Task: estimate the r2SCAN+rVV10 result for the band of the scissor of NH2 bonded to Ga (the 3rd highest in wavenumber of 4 such; 2 modes per cell) on GaN(0001), with NH2 on three in four of the top Ga atoms and NH3 on the rest (1.0 nm² cell) (remark: the slab has an unscreened polarization field).
Answer: harmonic wavenumber (intensity-weighted mean) 1567 cm-1 and harmonic wavenumber with D in place of H 1147 cm-1

Q: What does RPBE//rev-vdW-DF2 give for N2 adsorbed on the W (110) facet (remark: the same calculation in rev-vdW-DF2 missed its lab check)?
A: The adsorption energy (negative if bound) is -0.90 eV and the formation energy (against NH3(g) and H2(g)) is 0.71 eV.

Q: What does scalar-relativistic LDA give for a free pair of neutral calcium and hafnium atoms (pair energy minus the sum of the isolated-atom energies, lowest state found) (remark: not checked against measurements)?
A: The interaction energy (0.3 Å apart) is 8222.3 eV, the interaction energy (0.35 Å apart) is 5476.0 eV, the interaction energy (0.4 Å apart) is 3756.2 eV, the interaction energy (0.45 Å apart) is 2619.5 eV, the interaction energy (0.5 Å apart) is 1867.6 eV and the interaction energy (0.6 Å apart) is 1020.2 eV.

Q: What does optB88-vdW//r2SCAN+rVV10 give for the reaction BuNH2 → C4H10N* + H* (by C-H scission; BuNH2 = butylamine) on clean Cu(111) surface (supercell area of 0.88 nm²) (remark: r2SCAN+rVV10 missed its lab check on barriers)?
A: The activation barrier (from the adsorbed state) is 1.29 eV and the transition-state energy (relative to the separated reactants) is 0.19 eV.